Calculated properties

Within PBE+D3(BJ), a 2D sheet of SnS2 (tin disulfide) is found to have a calculated bandgap energy of 1.58 eV.
RuFe3N (C2) was studied in PBEsol (remark: doubtful: it includes the strain energy of another functional's geometry), where its enthalpy of formation equals 0.16 eV per atom.
Within PBEsol, a 2D sheet of RuMnCl6 (remark: doubtful) is found to have an E_vac − E_CBM of 5.80 eV.
SnPbHf2O6 (Amm2) (ε_biax = +1% in the (010) plane) was studied in r2SCAN, where its a-axis length equals 8.249 Å, its lattice constant b equals 5.787 Å, its lattice constant c equals 6.003 Å, its calculated density equals 9.027 g/cm3, its mean NN distance equals 2.076 Å and its shortest Sn–neighbor distance in the first coordination shell equals 2.158 Å.
ordered Sn0.25Si0.75 (P-4m2) (uniaxial strain ∥ [110]: +0.75%) was studied in PBE, where its V/N equals 23.9 Å³/atom.
B2NP (Cm) (+1.5% biaxial strain in the (001) plane) was studied in GFN1-xTB (tight binding), where its average electron effective mass equals 0.72 m_0.
ordered Hf0.4Zr0.6O2 (R-3m) (uniaxial strain ∥ [0001]: -2%) was studied in PBE, where its a-axis length equals 3.634 Å, its lattice constant c equals 43.28 Å, its calculated density equals 7.956 g/cm3, its mean NN distance equals 2.176 Å, its shortest Hf–neighbor distance in the first coordination shell equals 2.157 Å and its longest center-to-vertex distance in the Hf coordination polyhedron equals 2.210 Å.
Within PBEsol, Ni2NH (P-4m2) (at 4 GPa) is found to have an a-axis length of 2.601 Å, a lattice constant c of 4.667 Å, a calculated density of 6.963 g/cm3, a mean NN distance of 1.715 Å, a shortest Ni–neighbor distance in the first coordination shell of 1.680 Å and a longest center-to-vertex distance in the Ni coordination polyhedron of 1.817 Å.
Within SCAN, RhCuAl4 (P4/mmm) is found to have a D(E) averaged from about 0.2 eV below to about 0.2 eV above EF of 0.450 states/eV per atom.
ordered Hf0.75Zr0.25O2 (Amm2) was studied in GLLB-SC (remark: doubtful: the result may have an error that comes from the set-up or the analysis), where its calculated lowest direct bandgap equals 7.725 eV.
Within LDA, GeBi3SbTe7 (P3m1) (remark: doubtful: the gap is so narrow that the bands may be inverted) is found to have a reciprocal of the direction-averaged inverse hole effective mass of 0.086 m_0.
Within GW (G0W0 from PBE), SrAlSiH (P3m1) (at the lattice parameters of SrAlGeH) is found to have a calculated lowest direct bandgap of 1.661 eV.
Ga5AlN6 (P3m1) (ε_biax = -0.5% in the (0001) plane) was studied in PBEsol, where its out-of-plane strain ε⊥ for the (0001) orientation equals 0.248 %.
Au2HgSn (P-6m2) was studied in PBEsol, where its D(E) averaged from about 0.4 eV below to about 0.4 eV above EF equals 0.350 states/eV per atom.
Within PBE, ordered W0.75Mo0.25O3 (P4) (remark: doubtful) is found to have a reciprocal of the direction-averaged inverse hole effective mass of 5.990 m_0.
Within GLLB-SC, ordered MoS1.5Se0.5 (P3m1) (uniaxial strain ∥ [0001]: -3%) (remark: doubtful) is found to have an average electron effective mass of 0.56 m_0.
Within GFN1-xTB (tight binding), GeSi4C5 (I-4m2) (+1.2% uniaxial strain along [110]) is found to have a V/N of 11.5 Å³/atom.
Within PBE, ordered Hg0.5Zn0.5S0.5Se0.5 (R3m) (+3% biaxial (0001) strain at constant perpendicular cell length) is found to have a mean NN distance of 2.529 Å, a shortest Se–neighbor distance in the first coordination shell of 2.494 Å and a longest center-to-vertex distance in the Se coordination polyhedron of 2.689 Å.
Within PET-MAD-S 1.6 (machine-learned potential), YSc2In2N5 (R3m) is found to have a V/N of 12.4 Å³/atom.
Within PBE, ordered W0.5Mo0.5O3 (Amm2) (uniaxial strain ∥ [010]: -1.5%) is found to have a frequency of the lowest Γ-point optical mode (negative values denote imaginary frequencies) of 15.87 cm⁻¹, a direction-averaged optical dielectric constant of 5.805 and a polarization-averaged long-wavelength refractive index of 2.409.
Within r2SCAN, GaAlP2 (P3m1) is found to have an a-axis length of 3.855 Å, a lattice constant c of 6.349 Å, a calculated density of 3.224 g/cm3, a mean NN distance of 2.364 Å, a shortest P–neighbor distance in the first coordination shell of 2.363 Å and a longest center-to-vertex distance in the P coordination polyhedron of 2.380 Å.
GaAl2F9 (P4/mmm) (uniaxial strain ∥ [110]: -1%) was studied in PBEsol, where its average lateral strain equals 0.332 %.
Measurements on unstrained SiC (cubic, F-43m) find a smallest direct gap of 6.0 eV (300 K). 3C-SiC (F-43m) (+2% biaxial strain in the (111) plane, other dimensions held) was studied in HSE06@PBE, where its calculated lowest direct bandgap equals 5.577 eV.
ZrTiH2 (Pmmm) (+2% biaxial strain in the (010) plane, other dimensions held) was studied in PBEsol, where its D(E) averaged from about 0.2 eV below to about 0.2 eV above EF equals 0.588 states/eV per atom, its avg. Fermi velocity vF equals 2.765 10⁵ m/s, its strain energy per atom equals 8.347 meV/atom and its ⟨σ∥⟩ (tension positive) equals 5.656 GPa.
Within GFN1-xTB (tight binding), SnGe (P63mc) (-1.2% biaxial strain in the (11-20) plane) is found to have a V/N of 27.9 Å³/atom.
Within PBE, GaAl6As7 (R3m) (shear strain of +3.38% between the [0001] and [1-100] directions) is found to have a mean NN distance of 2.472 Å, a shortest As–neighbor distance in the first coordination shell of 2.469 Å and a longest center-to-vertex distance in the As coordination polyhedron of 2.494 Å.
Within PBEsol, ordered Cd0.5Hg0.5Se (P-4m2) (ε_biax = +0.5% in the (001) plane) is found to have an out-of-plane strain ε⊥ for the (001) orientation of -0.798 %.
Hf3Zr2S3Se7 (P3m1) was studied in MACE-MPA-0+D3(BJ) (machine-learned potential), where its Hill-averaged shear modulus GH equals 24.22 GPa, its aggregate Young's modulus Y (VRH) equals 58.13 GPa, its elastic stiffness c11 equals 120.9 GPa, its elastic stiffness c12 equals 18.03 GPa, its elastic stiffness c13 equals 5.57 GPa and its elastic stiffness c33 equals 37.84 GPa.
AlCu3 (Pmm2) was studied in vdW-DF, where its D(E) averaged from about 0.2 eV below to about 0.2 eV above EF equals 0.272 states/eV per atom.
Cd4SeTe3 (Pmm2) (-4.5% biaxial strain in the (100) plane) was studied in r²SCAN+rVV10, where its average electron effective mass equals 0.09 m_0.
Ta5Ti2Ru7 (P4/mmm) was studied in PBEsol, where its D(E) averaged from about 0.4 eV below to about 0.4 eV above EF equals 0.819 states/eV per atom.
PtNiCu2 (C2/m) was studied in PBE (remark: without LO-TO splitting), where its maximum zone-center phonon frequency (no LO-TO splitting) equals 245 cm⁻¹.